Calculations on trigonal Cr2Fe in P-3m1 with PET-OMat-S (machine-learned potential) yield a formation energy of 0.11 eV per atom. Calculations on trigonal Nb3CrAl2B2 in P3m1 (fixed Nb3CrAl2C2 cell) with PET-OMat-S (machine-learned potential) yield a shear modulus (Hill average) of 101.7 GPa, a Young's modulus (Hill average) of 255.8 GPa, an elastic constant C11 of 283.4 GPa, an elastic constant C12 of 120.0 GPa, an elastic constant C13 of 122.2 GPa and an elastic constant C33 of 292.0 GPa. Calculations on Ti3CrCN in Amm2 (spins 120° spiral) with GGA-PBEsol yield a theoretical band gap of 0.00 eV. Calculations on monoclinic Mg2NbO3 in C2/m with GGA-PBEsol (remark: doubtful: it relaxed to a cell whose proportions differ from the given one's by over 8%) yield a formation energy of -2.24 eV per atom.